First-principles data

TlAs (Cmcm, No. 63) | DFT-r2SCAN | net magnetic moment 0.00 μB per atom
LiCrTe2 (P-3m1, No. 164) | r2SCAN+rVV10 | net magnetic moment 0.00 μB per atom
Sr3Pd2Bi2S (R-3m, No. 166) | DFT-r2SCAN | net magnetic moment 0.00 μB per atom
HoIn (Pm-3m, No. 221) | DFT-r2SCAN (remark: 4f moments left out) | net magnetic moment 0.00 μB per atom
(HBr)(HI)3 (R3) | r2SCAN+rVV10 | net magnetic moment 0.00 μB per atom
thallium lead iodide (TlPbI3) (Cmcm, No. 63) | rev-vdW-DF2 | net magnetic moment 0.00 μB per atom
α-MoO3 (Pnma) | DFT-r2SCAN | net magnetic moment 0.00 μB per atom
TiBeB (P-6m2, No. 187) | DFT-r2SCAN | net magnetic moment 0.00 μB per atom
Y3MgN (Pm-3m, No. 221) | DFT-r2SCAN | net magnetic moment 0.00 μB per atom
Tc2RuSi2 (I4mm) | DFT-r2SCAN | net magnetic moment 0.00 μB per atom
Cu2SiSe3 (Imm2, No. 44) | DFT-r2SCAN | net magnetic moment 0.00 μB per atom
gold(I) iodide (AuI) (P42/ncm, No. 138) | r2SCAN+D4 | net magnetic moment 0.00 μB per atom
Cs2VO3F (Cm, No. 8) | r2SCAN+rVV10 | net magnetic moment 0.00 μB per atom
BaYAu2Si2 (P-3m1, No. 164) | DFT-r2SCAN | net magnetic moment 0.00 μB per atom
Na9H4F5 (C2/m, No. 12) | HSE06+D3 | net magnetic moment 0.00 μB per atom
KAu2 (Fd-3m) | DFT-r2SCAN | net magnetic moment 0.00 μB per atom
BaRu2P2 (I4/mmm) | optB86b-vdW | net magnetic moment 0.00 μB per atom
BiSbOS2 (P4/nmm, No. 129) | r2SCAN+rVV10 | net magnetic moment 0.00 μB per atom
Rh2SiP (P21/m, No. 11) | DFT-PBEsol | net magnetic moment 0.00 μB per atom
orthorhombic CsCu5S3 | DFT-r2SCAN | net magnetic moment 0.00 μB per atom
FeO (C2/c) | PBE0 | net magnetic moment 0.00 μB per atom
PbPdF6 (R-3, No. 148) | DFT-r2SCAN | net magnetic moment 0.00 μB per atom
cobalt(II) fluoride (CoF2) (Fm-3m, No. 225) | r2SCAN+U | net magnetic moment 0.00 μB per atom
rubidium orthovanadate (Rb3VO4) (I-42m, No. 121) | DFT-r2SCAN | net magnetic moment 0.00 μB per atom
FeTi2S4 (Fd-3m) | DFT-r2SCAN | net magnetic moment 0.29 μB per atom
NaH2SI (Pmma, No. 51) | HSE06+D3 | net magnetic moment 0.00 μB per atom
antimony telluride (Sb2Te3) (P-3m1, No. 164) | DFT-r2SCAN | net magnetic moment 0.00 μB per atom
ScTiN2 (I41/amd, No. 141) | DFT-PBEsol | net magnetic moment 0.00 μB per atom
Li4BrCl3 (Pm-3m, No. 221) | DFT-r2SCAN | net magnetic moment 0.00 μB per atom
CaRhBe4Ge2 (P4/mmm, No. 123) | DFT-r2SCAN | net magnetic moment 0.00 μB per atom
SrPtAs (I41md) | DFT-r2SCAN | net magnetic moment 0.00 μB per atom
MgGa2 (P-62m) | DFT-PBEsol | net magnetic moment 0.00 μB per atom